Relaxed structures from a DFT study of interstitial Ag at the 90° Shockley partial in Si (Fd-3m)

They can include metastable forms and reference structures, such as a clean host or a free molecule. Learned potentials proposed many of the starting structures, and made any amorphous part.

The defect in the dipole's cell (AgSi576, charge -3, net moment 1 μB), relaxed in r2SCAN:
577
Lattice="18.8433 -18.9121 -0.0004 21.0148 18.9121 -0.0003 0 0 15.3992" pbc="T T T"
Si 16.46 -12.989 0.033
Si 23.085 -12.986 0.038
Si 18.672 -12.199 0.029
Si 25.257 -12.149 0.035
Si 11.923 -9.854 0.023
Si 7.474 -6.654 0.043
Si 9.702 -5.788 0.04
Si 30.742 3.387 0.049
Si 30.716 5.798 0.028
Si 32.946 6.662 0.035
Si 28.49 9.861 0.023
Si 15.166 12.173 0.027
Si 21.755 12.214 0.03
Si 17.345 12.996 0.028
Si 23.97 13.002 0.039
Si 21.014 -16.149 0.085
Si 16.575 -15.348 0.064
Si 9.696 -3.372 0.061
Si 31.804 -2.884 0.085
Si 5.071 -2.745 0.095
Si 37.997 -0.389 0.132
Si 35.388 2.755 0.068
Si 8.652 2.899 0.124
Si 4.346 3.572 0.09
Si 17.254 15.344 0.067
Si 23.875 15.362 0.076
Si 19.429 16.161 0.075
Si 4.745 -0.388 0.239
Si 2.491 0.405 0.166
Si 35.762 0.404 0.167
Si 31.363 -0.607 0.426
Si 9.098 0.619 0.518
Si 11.361 0.622 1.439
Si 29.025 -0.577 1.501
Si 15.739 -0.403 1.702
Si 24.606 0.409 1.725
Si 26.424 -3.554 1.828
Si 13.141 -3.48 1.825
Si 19.872 -3.542 1.836
Si 28.651 -2.871 1.822
Si 15.434 -2.746 1.825
Si 22.101 -2.731 1.831
Si 22.36 -0.381 1.775
Si 17.991 0.394 1.768
Si 18.288 2.741 1.825
Si 24.932 2.752 1.832
Si 11.781 2.907 1.787
Si 27.217 3.489 1.824
Si 13.997 3.592 1.809
Si 20.517 3.554 1.839
Si 14.057 5.932 1.848
Si 15.287 -9.839 1.921
Si 21.94 -9.837 1.917
Si 28.518 -9.789 1.87
Si 17.516 -9.055 1.913
Si 10.807 -9.029 1.95
Si 24.136 -9.024 1.91
Si 30.731 -6.774 1.868
Si 17.542 -6.694 1.876
Si 24.152 -6.678 1.876
Si 13.074 -5.859 1.876
Si 19.77 -5.899 1.871
Si 26.359 -5.899 1.857
Si 20.634 5.911 1.872
Si 27.322 5.865 1.883
Si 29.58 6.632 1.936
Si 16.263 6.702 1.869
Si 22.863 6.706 1.881
Si 9.689 6.805 1.864
Si 16.282 9.048 1.906
Si 29.603 9.034 1.949
Si 22.9 9.067 1.916
Si 11.903 9.82 1.87
Si 18.479 9.854 1.915
Si 25.13 9.852 1.927
Si 17.703 -16.143 2.003
Si 19.898 -15.348 2.003
Si 13.097 -13.013 1.962
Si 19.787 -12.992 1.961
Si 15.321 -12.208 1.953
Si 21.984 -12.192 1.957
Si 10.821 -6.626 1.953
Si 32.915 -5.971 1.96
Si 6.319 -5.883 1.973
Si 32.863 -3.639 2.009
Si 6.249 -3.51 2.009
Si 35.012 -2.78 2.004
Si 8.469 -2.646 2.021
Si 32.031 2.687 1.977
Si 5.444 2.771 2.026
Si 34.241 3.532 1.99
Si 7.572 3.665 2.036
Si 7.509 5.997 1.966
Si 18.441 12.208 1.953
Si 25.108 12.223 1.959
Si 20.64 13.005 1.96
Si 20.538 15.36 1.998
Si 22.735 16.154 2.008
Si 1.422 -0.396 2.085
Si 34.745 -0.43 2.104
Si 39.033 0.409 2.073
Si 5.811 0.423 2.189
Si 32.498 0.282 2.26
Si 8.09 -0.307 2.377
Ag 30.094 1.209 2.94
Si 12.379 -0.307 3.432
Si 27.775 0.257 3.543
Si 14.668 0.401 3.604
Si 25.36 -2.768 3.749
Si 12.022 -2.649 3.742
Si 19.059 -0.402 3.702
Si 25.539 -0.429 3.682
Si 21.298 0.415 3.71
Si 15.004 2.744 3.726
Si 10.78 3.758 3.736
Si 18.625 -9.847 3.843
Si 25.218 -9.817 3.84
Si 20.837 -9.053 3.838
Si 14.16 -9.05 3.843
Si 27.415 -9.04 3.797
Si 14.187 -6.672 3.806
Si 20.855 -6.697 3.802
Si 27.41 -6.719 3.784
Si 29.631 -6.044 3.784
Si 16.435 -5.905 3.796
Si 23.064 -5.896 3.797
Si 29.628 -3.738 3.767
Si 16.535 -3.545 3.756
Si 23.147 -3.546 3.763
Si 18.788 -2.751 3.759
Si 28.223 2.67 3.788
Si 21.598 2.761 3.764
Si 17.224 3.537 3.753
Si 23.851 3.556 3.769
Si 17.329 5.894 3.79
Si 23.966 5.915 3.804
Si 10.783 6.065 3.777
Si 13.002 6.742 3.777
Si 19.542 6.7 3.801
Si 26.216 6.681 3.814
Si 13.001 9.064 3.796
Si 19.573 9.058 3.836
Si 26.253 9.06 3.849
Si 15.199 9.838 3.836
Si 21.788 9.855 3.845
Si 21.013 -16.15 3.937
Si 16.563 -15.353 3.923
Si 16.453 -12.994 3.885
Si 23.083 -12.988 3.888
Si 18.666 -12.205 3.88
Si 25.255 -12.152 3.885
Si 11.925 -9.851 3.873
Si 7.475 -6.656 3.893
Si 9.702 -5.789 3.889
Si 9.697 -3.373 3.911
Si 31.757 -2.873 3.935
Si 5.071 -2.745 3.945
Si 35.372 2.749 3.94
Si 30.772 3.444 3.936
Si 4.345 3.571 3.94
Si 30.705 5.839 3.88
Si 32.951 6.665 3.885
Si 28.49 9.858 3.876
Si 15.164 12.173 3.879
Si 21.755 12.214 3.88
Si 17.342 12.998 3.886
Si 23.97 13.002 3.889
Si 17.248 15.349 3.933
Si 23.874 15.362 3.927
Si 19.424 16.162 3.931
Si 37.964 -0.391 4.006
Si 2.49 0.404 4.019
Si 8.652 2.899 3.973
Si 4.745 -0.389 4.09
Si 35.71 0.394 4.054
Si 31.328 -0.591 4.294
Si 9.1 0.619 4.367
Si 11.363 0.623 5.287
Si 28.972 -0.61 5.351
Si 15.739 -0.402 5.554
Si 17.989 0.393 5.622
Si 24.562 0.418 5.629
Si 11.782 2.907 5.636
Si 28.516 -9.79 5.719
Si 30.729 -6.78 5.717
Si 17.539 -6.697 5.727
Si 24.139 -6.694 5.726
Si 13.075 -5.859 5.726
Si 19.767 -5.902 5.724
Si 26.344 -5.926 5.708
Si 26.394 -3.59 5.679
Si 13.142 -3.48 5.675
Si 19.868 -3.544 5.691
Si 28.604 -2.896 5.665
Si 15.435 -2.746 5.676
Si 22.095 -2.733 5.688
Si 22.333 -0.38 5.652
Si 18.286 2.739 5.676
Si 24.93 2.756 5.702
Si 27.223 3.505 5.749
Si 13.997 3.592 5.658
Si 20.515 3.553 5.692
Si 14.057 5.933 5.697
Si 20.633 5.91 5.723
Si 27.322 5.877 5.744
Si 16.264 6.702 5.719
Si 22.862 6.706 5.734
Si 9.688 6.804 5.713
Si 11.902 9.815 5.72
Si 13.087 -13.022 5.819
Si 19.784 -12.995 5.811
Si 15.312 -12.213 5.804
Si 21.98 -12.198 5.807
Si 15.283 -9.844 5.773
Si 21.934 -9.845 5.768
Si 17.512 -9.058 5.764
Si 10.807 -9.029 5.801
Si 24.129 -9.036 5.761
Si 10.822 -6.626 5.803
Si 32.906 -5.962 5.802
Si 6.32 -5.884 5.823
Si 7.509 5.997 5.816
Si 29.582 6.633 5.811
Si 16.282 9.047 5.755
Si 29.603 9.034 5.803
Si 22.9 9.068 5.767
Si 18.48 9.853 5.766
Si 25.13 9.853 5.777
Si 18.441 12.206 5.804
Si 25.109 12.223 5.809
Si 20.639 13.005 5.81
Si 17.701 -16.144 5.857
Si 19.896 -15.35 5.855
Si 32.84 -3.625 5.858
Si 6.25 -3.511 5.858
Si 34.98 -2.753 5.858
Si 8.47 -2.646 5.871
Si 1.421 -0.397 5.937
Si 39.03 0.409 5.928
Si 31.973 2.67 5.877
Si 5.445 2.772 5.875
Si 34.193 3.52 5.855
Si 7.573 3.665 5.885
Si 20.537 15.36 5.85
Si 22.735 16.154 5.859
Si 34.61 -0.403 5.992
Si 5.814 0.423 6.038
Si 8.092 -0.307 6.226
Si 32.318 0.317 6.174
Si 12.379 -0.307 7.282
Si 27.969 0.305 7.321
Si 25.687 -0.386 7.499
Si 14.667 0.4 7.455
Si 27.416 -9.043 7.648
Si 27.41 -6.723 7.635
Si 29.631 -6.045 7.633
Si 16.432 -5.908 7.648
Si 23.075 -5.882 7.647
Si 29.628 -3.741 7.601
Si 16.532 -3.547 7.609
Si 23.169 -3.526 7.615
Si 18.783 -2.753 7.613
Si 25.389 -2.734 7.596
Si 12.022 -2.649 7.592
Si 19.046 -0.403 7.563
Si 21.28 0.417 7.58
Si 28.377 2.642 7.623
Si 15.003 2.744 7.576
Si 21.591 2.762 7.62
Si 17.223 3.536 7.604
Si 23.843 3.559 7.63
Si 10.78 3.759 7.585
Si 17.329 5.892 7.639
Si 10.783 6.065 7.626
Si 13.003 6.742 7.627
Si 13 9.063 7.646
Si 16.452 -12.992 7.735
Si 23.084 -12.989 7.738
Si 18.666 -12.203 7.73
Si 25.256 -12.153 7.735
Si 11.92 -9.857 7.724
Si 18.627 -9.844 7.694
Si 25.218 -9.819 7.69
Si 14.155 -9.055 7.693
Si 20.84 -9.047 7.688
Si 7.476 -6.654 7.744
Si 14.184 -6.676 7.656
Si 20.864 -6.689 7.653
Si 9.703 -5.788 7.74
Si 30.708 5.787 7.74
Si 23.965 5.918 7.657
Si 19.542 6.699 7.652
Si 26.215 6.689 7.672
Si 32.938 6.656 7.739
Si 19.574 9.057 7.686
Si 26.253 9.065 7.701
Si 15.197 9.843 7.681
Si 21.788 9.854 7.695
Si 28.491 9.861 7.728
Si 15.16 12.179 7.722
Si 21.756 12.214 7.729
Si 17.337 13.006 7.73
Si 23.971 13.002 7.738
Si 21.015 -16.15 7.786
Si 16.56 -15.352 7.775
Si 9.697 -3.373 7.76
Si 31.757 -2.867 7.8
Si 5.073 -2.745 7.794
Si 35.365 2.755 7.79
Si 8.653 2.899 7.822
Si 30.715 3.371 7.76
Si 4.347 3.571 7.79
Si 17.236 15.359 7.775
Si 23.876 15.361 7.776
Si 19.417 16.163 7.779
Si 4.748 -0.389 7.938
Si 37.948 -0.391 7.851
Si 2.495 0.405 7.865
Si 35.686 0.397 7.9
Si 31.291 -0.586 8.173
Si 9.101 0.62 8.216
Si 11.362 0.623 9.137
Si 29.035 -0.596 9.165
Si 15.732 -0.403 9.408
Si 24.63 0.412 9.445
Si 26.414 -3.572 9.524
Si 13.14 -3.481 9.526
Si 19.875 -3.542 9.541
Si 28.631 -2.885 9.504
Si 15.432 -2.747 9.527
Si 22.106 -2.729 9.537
Si 22.377 -0.38 9.487
Si 17.981 0.395 9.479
Si 18.284 2.741 9.529
Si 24.957 2.754 9.541
Si 11.781 2.907 9.486
Si 27.259 3.483 9.549
Si 13.995 3.593 9.508
Si 20.513 3.555 9.546
Si 14.056 5.933 9.548
Si 15.283 -9.845 9.622
Si 21.939 -9.839 9.617
Si 28.517 -9.792 9.571
Si 17.512 -9.058 9.614
Si 24.134 -9.029 9.61
Si 30.729 -6.779 9.567
Si 17.542 -6.696 9.577
Si 24.149 -6.684 9.575
Si 13.073 -5.86 9.577
Si 19.77 -5.9 9.574
Si 26.355 -5.912 9.556
Si 20.632 5.911 9.575
Si 27.331 5.862 9.586
Si 16.263 6.703 9.566
Si 22.862 6.708 9.585
Si 9.689 6.803 9.564
Si 16.281 9.047 9.6
Si 22.9 9.069 9.617
Si 11.902 9.816 9.57
Si 18.478 9.855 9.612
Si 25.13 9.855 9.629
Si 18.44 12.21 9.649
Si 17.704 -16.142 9.704
Si 19.899 -15.348 9.703
Si 13.084 -13.024 9.668
Si 19.786 -12.992 9.66
Si 15.311 -12.215 9.655
Si 21.983 -12.194 9.657
Si 10.806 -9.03 9.651
Si 10.82 -6.627 9.653
Si 32.909 -5.97 9.654
Si 6.32 -5.882 9.673
Si 32.845 -3.637 9.711
Si 6.251 -3.51 9.707
Si 34.982 -2.756 9.71
Si 8.47 -2.646 9.72
Si 31.951 2.651 9.715
Si 5.447 2.771 9.724
Si 34.174 3.516 9.7
Si 7.574 3.665 9.734
Si 7.51 5.997 9.666
Si 29.588 6.626 9.654
Si 29.604 9.029 9.652
Si 25.109 12.224 9.659
Si 20.639 13.005 9.657
Si 20.537 15.361 9.695
Si 22.735 16.154 9.705
Si 1.423 -0.397 9.779
Si 39.032 0.41 9.766
Si 34.623 -0.406 9.852
Si 5.818 0.423 9.885
Si 32.333 0.309 10.038
Si 8.094 -0.307 10.075
Si 12.373 -0.307 11.132
Si 28.03 0.309 11.176
Si 25.729 -0.383 11.338
Si 14.66 0.402 11.305
Si 25.405 -2.728 11.445
Si 12.02 -2.649 11.442
Si 19.064 -0.402 11.405
Si 21.308 0.414 11.414
Si 15 2.745 11.427
Si 10.78 3.758 11.437
Si 18.63 -9.842 11.543
Si 25.221 -9.815 11.54
Si 14.157 -9.054 11.543
Si 20.843 -9.044 11.537
Si 27.418 -9.038 11.498
Si 14.186 -6.675 11.506
Si 20.869 -6.685 11.502
Si 27.415 -6.716 11.485
Si 29.635 -6.036 11.482
Si 16.434 -5.907 11.497
Si 23.082 -5.876 11.496
Si 29.639 -3.729 11.454
Si 16.535 -3.546 11.457
Si 23.182 -3.52 11.463
Si 18.788 -2.751 11.461
Si 28.386 2.654 11.463
Si 21.605 2.762 11.464
Si 17.218 3.54 11.453
Si 23.862 3.555 11.47
Si 17.327 5.896 11.489
Si 23.97 5.915 11.504
Si 10.782 6.064 11.477
Si 13.002 6.743 11.478
Si 19.54 6.702 11.5
Si 26.222 6.68 11.515
Si 13 9.064 11.497
Si 19.572 9.059 11.533
Si 26.255 9.059 11.549
Si 15.2 9.834 11.529
Si 21.787 9.856 11.544
Si 21.02 -16.148 11.633
Si 16.56 -15.35 11.62
Si 16.455 -12.991 11.584
Si 23.086 -12.986 11.587
Si 18.669 -12.201 11.579
Si 25.257 -12.15 11.585
Si 11.921 -9.857 11.574
Si 7.474 -6.655 11.592
Si 9.701 -5.789 11.589
Si 9.696 -3.373 11.611
Si 5.073 -2.745 11.643
Si 35.364 2.755 11.631
Si 30.723 3.372 11.608
Si 4.35 3.573 11.638
Si 30.712 5.788 11.588
Si 32.941 6.658 11.589
Si 28.491 9.86 11.575
Si 15.167 12.167 11.569
Si 21.755 12.214 11.578
Si 17.341 13.002 11.579
Si 23.971 13.003 11.587
Si 17.245 15.354 11.623
Si 23.876 15.362 11.624
Si 19.423 16.162 11.626
Si 31.775 -2.876 11.655
Si 37.969 -0.39 11.693
Si 2.5 0.406 11.708
Si 35.718 0.402 11.742
Si 8.652 2.899 11.673
Si 4.751 -0.388 11.784
Si 31.336 -0.593 12.04
Si 9.098 0.619 12.068
Si 29.077 -0.587 13.04
Si 11.359 0.623 12.989
Si 15.736 -0.402 13.252
Si 22.391 -0.379 13.331
Si 17.985 0.395 13.317
Si 24.651 0.413 13.286
Si 11.781 2.907 13.337
Si 28.517 -9.789 13.421
Si 30.729 -6.773 13.419
Si 17.544 -6.694 13.426
Si 24.154 -6.679 13.425
Si 13.074 -5.858 13.426
Si 19.773 -5.897 13.422
Si 26.361 -5.904 13.407
Si 26.427 -3.563 13.377
Si 13.14 -3.48 13.374
Si 19.88 -3.54 13.389
Si 28.647 -2.872 13.361
Si 15.433 -2.745 13.374
Si 22.112 -2.727 13.384
Si 18.283 2.742 13.373
Si 24.966 2.755 13.389
Si 27.269 3.484 13.399
Si 13.995 3.593 13.359
Si 20.513 3.555 13.386
Si 14.056 5.933 13.398
Si 20.632 5.912 13.421
Si 27.334 5.863 13.435
Si 16.262 6.704 13.419
Si 22.862 6.707 13.431
Si 9.688 6.805 13.414
Si 11.901 9.82 13.421
Si 17.712 -16.141 13.546
Si 19.905 -15.345 13.548
Si 13.09 -13.024 13.515
Si 19.79 -12.99 13.509
Si 15.315 -12.213 13.503
Si 21.986 -12.191 13.506
Si 15.285 -9.843 13.472
Si 21.942 -9.836 13.467
Si 17.515 -9.056 13.463
Si 10.807 -9.028 13.5
Si 24.137 -9.024 13.46
Si 10.821 -6.625 13.503
Si 32.918 -5.985 13.499
Si 6.319 -5.882 13.522
Si 34.183 3.517 13.545
Si 7.509 5.998 13.516
Si 29.589 6.633 13.498
Si 16.281 9.049 13.454
Si 29.605 9.033 13.499
Si 22.899 9.068 13.465
Si 18.48 9.852 13.462
Si 25.13 9.853 13.475
Si 18.443 12.205 13.497
Si 25.108 12.223 13.508
Si 20.641 13.004 13.507
Si 20.541 15.359 13.544
Si 32.866 -3.66 13.553
Si 6.249 -3.51 13.557
Si 34.995 -2.76 13.556
Si 8.469 -2.646 13.571
Si 1.436 -0.396 13.623
Si 39.054 0.414 13.605
Si 31.966 2.647 13.558
Si 5.445 2.772 13.575
Si 7.573 3.666 13.585
Si 22.738 16.154 13.554
Si 34.662 -0.406 13.683
Si 5.812 0.423 13.737
Si 8.09 -0.307 13.927
Si 32.394 0.311 13.882
Si 12.377 -0.307 14.982
Si 28.022 0.318 15.025
Si 19.058 -0.402 15.246
Si 25.727 -0.377 15.195
Si 14.666 0.401 15.153
Si 27.418 -9.035 15.348
Si 27.417 -6.712 15.336
Si 29.636 -6.027 15.335
Si 16.434 -5.905 15.345
Si 23.083 -5.875 15.345
Si 29.656 -3.718 15.31
Si 16.534 -3.545 15.305
Si 23.183 -3.518 15.312
Si 18.786 -2.751 15.306
Si 25.406 -2.722 15.293
Si 12.021 -2.649 15.291
Si 21.299 0.414 15.252
Si 15.003 2.744 15.275
Si 28.393 2.656 15.322
Si 21.594 2.761 15.307
Si 17.223 3.538 15.302
Si 23.847 3.554 15.308
Si 10.779 3.758 15.287
Si 17.328 5.894 15.339
Si 10.782 6.065 15.327
Si 13.002 6.743 15.327
Si 13.001 9.065 15.346
Si 18.632 -9.84 15.392
Si 25.222 -9.814 15.39
Si 14.158 -9.052 15.392
Si 20.845 -9.042 15.387
Si 14.186 -6.674 15.355
Si 20.87 -6.684 15.351
Si 23.967 5.914 15.351
Si 19.542 6.701 15.35
Si 26.218 6.683 15.36
Si 19.573 9.058 15.385
Si 26.253 9.061 15.396
Si 15.199 9.838 15.385
Si 21.788 9.855 15.395
